DFT results

TASK on r2SCAN geometries run on CdTe (F-43m) with N replacing 6.25% of the Te atoms (9.0×10²⁰ cm⁻³), neutral dopant repeated periodically, cell clamped at the dopant-free r2SCAN+rVV10 lattice, SO coupling ignored (remark: the same calculation in HSE06 missed its lab check) finished: calculated band gap change of the undoped host at the same hole concentration in a jellium background = 0.033 eV, blue shift of the absorption edge of the undoped host at the same hole concentration in jellium = 0.394 eV, m*h,opt of the undoped host at matched carrier density with jellium compensation = 0.646 m_e, unscreened plasma energy of the undoped host at the same hole concentration with a jellium background = 1.39 eV
TASK on r2SCAN geometries run on F-43m ZnSe with [Na_Zn] = 1.4×10²¹ cm⁻³ (6.25% of Zn sites), periodically doped with neutral impurities, r2SCAN cell parameters from before doping, excluding SOC (remark: the same calculation in HSE06 missed its lab check) finished: calculated band gap change of the undoped host at the same hole concentration in a jellium background = 0.046 eV, blue shift of the absorption edge of the undoped host at the same hole concentration in jellium = 0.470 eV, m*h,opt of the undoped host at matched carrier density with jellium compensation = 0.723 m_e, unscreened plasma energy of the undoped host at the same hole concentration with a jellium background = 1.62 eV
LAK on r2SCAN geometries run on ZnO:Y (P6₃mc) with [Y] = 5.9×10²⁰ cm⁻³ (1.39% of Zn sites), periodically doped with neutral impurities, r2SCAN cell parameters from before doping, excluding SOC (remark: the same calculation in HSE06 missed its lab check) finished: calculated host band gap change from the same number of free electrons alone (jellium countercharge, no dopant atoms) = -0.004 eV, upward shift of the absorption onset energy (pristine host, same electron density, uniform neutralising background) = 0.920 eV, optical effective mass of the undoped host with the same number of electrons added in a jellium background = 0.398 m_e, bare plasma energy of the jellium-doped host at the same electron density = 1.43 eV
LAK on r2SCAN geometries run on InSb (F-43m) with S replacing 3.12% of the Sb atoms (4.5×10²⁰ cm⁻³), neutral dopant repeated periodically, cell clamped at the dopant-free r2SCAN+rVV10 lattice, SO coupling ignored (remark: the same calculation in HSE06 missed its lab check) finished: calculated host band gap change from the same number of free electrons alone (jellium countercharge, no dopant atoms) = -0.005 eV
TASK on r2SCAN geometries run on InSb (F-43m) with Ge on 6.25% of the In sites (9.0×10²⁰ cm⁻³), periodic array of neutral dopants, at the undoped r2SCAN+rVV10 lattice, no spin-orbit coupling (remark: the same calculation in HSE06 missed its lab check) finished: calculated host band gap change from the same number of free electrons alone (jellium countercharge, no dopant atoms) = -0.019 eV
HSE06 on r2SCAN geometries run on MgZnO₂ (Pmc21) with 6.25% of the O sites occupied by H (2.6×10²¹ cm⁻³), ordered alloy, periodic array of neutral dopants, site beside 2 Mg and 2 Zn, at the undoped r2SCAN lattice, site symmetry m, no spin-orbit coupling (remark: this method missed its lab check; another form is close in energy, and other methods may prefer it) finished: calculated host band gap change from the same number of free electrons alone (jellium countercharge, no dopant atoms) = -0.304 eV, upward shift of the absorption onset energy (pristine host, same electron density, uniform neutralising background) = 1.417 eV, optical effective mass of the undoped host with the same number of electrons added in a jellium background = 0.547 m_e, bare plasma energy of the jellium-doped host at the same electron density = 2.58 eV
r²SCAN run on Zn-site-doped ZnO (P63mc, [Mo]/([Mo]+[Zn]) = 6.25%, N_Mo = 2.6×10²¹ cm⁻³), neutral dopant superlattice, lattice fixed at the undoped r2SCAN value, Cs site, without SOC (remark: the same calculation in HSE06 missed its lab check; another form is close in energy, and other methods may prefer it) finished: calculated host band gap change from the same number of free electrons alone (jellium countercharge, no dopant atoms) = -0.057 eV, upward shift of the absorption onset energy (pristine host, same electron density, uniform neutralising background) = 1.958 eV, optical effective mass of the undoped host with the same number of electrons added in a jellium background = 0.583 m_e, bare plasma energy of the jellium-doped host at the same electron density = 2.50 eV
r²SCAN run on AlAs (F-43m) with Cd replacing 3.12% of the Al atoms (6.8×10²⁰ cm⁻³), periodically doped with neutral impurities, r2SCAN cell parameters from before doping, excluding SOC (remark: the same calculation in HSE06 missed its lab check) finished: calculated band gap change of the undoped host at the same hole concentration in a jellium background = 0.025 eV, m*h,opt of the undoped host at matched carrier density with jellium compensation = 0.554 m_e, unscreened plasma energy of the undoped host at the same hole concentration with a jellium background = 1.30 eV
r²SCAN run on F-43m GaP with [S_P] = 1.5×10²¹ cm⁻³ (6.25% of P sites), periodically doped with neutral impurities, r2SCAN cell parameters from before doping, excluding SOC (remark: the same calculation in HSE06 missed its lab check) finished: calculated host band gap change from the same number of free electrons alone (jellium countercharge, no dopant atoms) = -0.019 eV
HSE06 on r2SCAN geometries run on cubic SrTiO3 (Pm-3m) with Cl on 2.08% of the O sites (1.0×10²¹ cm⁻³), periodic array of neutral dopants, at the undoped r2SCAN lattice, no spin-orbit coupling (remark: this method missed its lab check; forms that distort the whole host were lower) finished: calculated host band gap change from the same number of free electrons alone (jellium countercharge, no dopant atoms) = 0.056 eV, optical effective mass of the undoped host with the same number of electrons added in a jellium background = 0.682 m_e, bare plasma energy of the jellium-doped host at the same electron density = 1.46 eV
LAK on r2SCAN geometries run on 3C-SiC (space group F-43m) doped with 1.5×10²¹ cm⁻³ O occupying 3.12% of the C sites, periodic impurity array (q = 0), undoped r2SCAN latt. params., site sym. 3m, w/o SOC (remark: the same calculation in HSE06 missed its lab check; another form is close in energy, and other methods may prefer it) finished: calculated host band gap change from the same number of free electrons alone (jellium countercharge, no dopant atoms) = -0.103 eV, optical effective mass of the undoped host with the same number of electrons added in a jellium background = 0.414 m_e, bare plasma energy of the jellium-doped host at the same electron density = 3.17 eV
LAK on r2SCAN geometries run on F-43m BP with [Te_P] = 1.3×10²¹ cm⁻³ (3.12% of P sites), periodically doped with neutral impurities, r2SCAN cell parameters from before doping, excluding SOC (remark: the same calculation in HSE06 missed its lab check) finished: calculated host band gap change from the same number of free electrons alone (jellium countercharge, no dopant atoms) = -0.011 eV, optical effective mass of the undoped host with the same number of electrons added in a jellium background = 0.416 m_e, bare plasma energy of the jellium-doped host at the same electron density = 2.11 eV
TASK on r2SCAN geometries run on F-43m BAs with [Te_As] = 2.3×10²¹ cm⁻³ (6.25% of As sites), periodically doped with neutral impurities, r2SCAN cell parameters from before doping, excluding SOC (remark: the same calculation in HSE06 missed its lab check) finished: calculated host band gap change from the same number of free electrons alone (jellium countercharge, no dopant atoms) = -0.039 eV, optical effective mass of the undoped host with the same number of electrons added in a jellium background = 0.386 m_e, bare plasma energy of the jellium-doped host at the same electron density = 2.85 eV
HSE06 on r2SCAN geometries run on F-43m BAs with [Se_As] = 2.3×10²¹ cm⁻³ (6.25% of As sites), periodically doped with neutral impurities, r2SCAN cell parameters from before doping, excluding SOC (remark: this method missed its lab check) finished: calculated host band gap change from the same number of free electrons alone (jellium countercharge, no dopant atoms) = -0.066 eV, optical effective mass of the undoped host with the same number of electrons added in a jellium background = 0.386 m_e, bare plasma energy of the jellium-doped host at the same electron density = 2.86 eV
TASK on r2SCAN geometries run on GaAlAs₂ (space group P-4m2) in which Te replaces 1.56% of the As atoms (3.4×10²⁰ cm⁻³), non-SOC calculation, ordered alloy host at its undoped r2SCAN lattice constants, periodic neutral impurity array (remark: the same calculation in HSE06 missed its lab check) finished: calculated host band gap change from the same number of free electrons alone (jellium countercharge, no dopant atoms) = -0.008 eV
LAK on r2SCAN geometries run on In₂O₃:Ta (Ia-3, [Ta] = 4.8×10²⁰ cm⁻³, 1.56% of In sites), ordered neutral dopants, site CN = 6 (O neighbors), undoped-host lattice (r2SCAN), site sym. 2, w/o SOC (remark: the same calculation in HSE06 missed its lab check; another form is close in energy, and other methods may prefer it) finished: calculated host band gap change from the same number of free electrons alone (jellium countercharge, no dopant atoms) = -0.005 eV, upward shift of the absorption onset energy (pristine host, same electron density, uniform neutralising background) = 1.180 eV, optical effective mass of the undoped host with the same number of electrons added in a jellium background = 0.392 m_e, bare plasma energy of the jellium-doped host at the same electron density = 1.83 eV
r²SCAN run on F-43m BAs with [C_B] = 1.1×10²¹ cm⁻³ (3.12% of B sites), periodically doped with neutral impurities, r2SCAN cell parameters from before doping, excluding SOC (remark: the same calculation in HSE06 missed its lab check) finished: calculated host band gap change from the same number of free electrons alone (jellium countercharge, no dopant atoms) = -0.010 eV, optical effective mass of the undoped host with the same number of electrons added in a jellium background = 0.372 m_e, bare plasma energy of the jellium-doped host at the same electron density = 2.06 eV
LAK on r2SCAN geometries run on GaAlAs2 (P-4m2) with Cd on 12.5% of the Ga sites (1.4×10²¹ cm⁻³), ordered alloy, periodic array of neutral dopants, at the undoped r2SCAN lattice, no spin-orbit coupling (remark: the same calculation in HSE06 missed its lab check) finished: calculated band gap change of the undoped host at the same hole concentration in a jellium background = 0.018 eV, blue shift of the absorption edge of the undoped host at the same hole concentration in jellium = 0.340 eV, m*h,opt of the undoped host at matched carrier density with jellium compensation = 0.529 m_e, unscreened plasma energy of the undoped host at the same hole concentration with a jellium background = 1.89 eV
r²SCAN run on In2O3 (Ia-3) with I on 1.04% of the O sites (4.8×10²⁰ cm⁻³), periodic array of neutral dopants, at the undoped r2SCAN lattice, no spin-orbit coupling (remark: the same calculation in HSE06 missed its lab check) finished: calculated host band gap change from the same number of free electrons alone (jellium countercharge, no dopant atoms) = -0.009 eV, upward shift of the absorption onset energy (pristine host, same electron density, uniform neutralising background) = 0.846 eV, optical effective mass of the undoped host with the same number of electrons added in a jellium background = 0.329 m_e, bare plasma energy of the jellium-doped host at the same electron density = 1.41 eV
r²SCAN run on MgZnO2 (Pmc21) with Nb on 6.25% of the Zn sites (1.3×10²¹ cm⁻³), ordered alloy, periodic array of neutral dopants, at the undoped r2SCAN lattice, no spin-orbit coupling (remark: the same calculation in HSE06 missed its lab check) finished: calculated host band gap change from the same number of free electrons alone (jellium countercharge, no dopant atoms) = -0.030 eV, upward shift of the absorption onset energy (pristine host, same electron density, uniform neutralising background) = 1.085 eV, optical effective mass of the undoped host with the same number of electrons added in a jellium background = 0.505 m_e, bare plasma energy of the jellium-doped host at the same electron density = 1.90 eV
TASK on r2SCAN geometries run on InAs (F-43m) with Ca replacing 3.12% of the In atoms (5.6×10²⁰ cm⁻³), neutral dopant repeated periodically, cell clamped at the dopant-free r2SCAN+rVV10 lattice, SO coupling ignored (remark: the same calculation in HSE06 missed its lab check) finished: calculated band gap change of the undoped host at the same hole concentration in a jellium background = 0.012 eV, blue shift of the absorption edge of the undoped host at the same hole concentration in jellium = 0.376 eV, m*h,opt of the undoped host at matched carrier density with jellium compensation = 0.462 m_e, unscreened plasma energy of the undoped host at the same hole concentration with a jellium background = 1.29 eV
r²SCAN run on Ge (Fd-3m) doped with 1.56 at.% substitutional V (6.8×10²⁰ cm⁻³), periodic dopants in the neutral charge state, undoped r2SCAN lattice vectors, spin-orbit effects omitted, bottom of the conduction band taken at L (remark: the same calculation in HSE06 missed its lab check; the band edge that is followed isn't the host's outermost in this method) finished: calculated band gap change of the undoped host at the same hole concentration in a jellium background = 0.008 eV
TASK on r2SCAN geometries run on ZnO:Sc (P6₃mc) with [Sc] = 5.9×10²⁰ cm⁻³ (1.39% of Zn sites), periodically doped with neutral impurities, r2SCAN cell parameters from before doping, excluding SOC (remark: the same calculation in HSE06 missed its lab check) finished: calculated host band gap change from the same number of free electrons alone (jellium countercharge, no dopant atoms) = -0.029 eV, upward shift of the absorption onset energy (pristine host, same electron density, uniform neutralising background) = 0.857 eV, optical effective mass of the undoped host with the same number of electrons added in a jellium background = 0.397 m_e, bare plasma energy of the jellium-doped host at the same electron density = 1.43 eV
LAK on r2SCAN geometries run on BP (F-43m) with Si replacing 1.56% of the P atoms (6.7×10²⁰ cm⁻³), periodically doped with neutral impurities, r2SCAN cell parameters from before doping, excluding SOC (remark: the same calculation in HSE06 missed its lab check) finished: calculated band gap change of the undoped host at the same hole concentration in a jellium background = 0.010 eV, m*h,opt of the undoped host at matched carrier density with jellium compensation = 0.399 m_e, unscreened plasma energy of the undoped host at the same hole concentration with a jellium background = 1.52 eV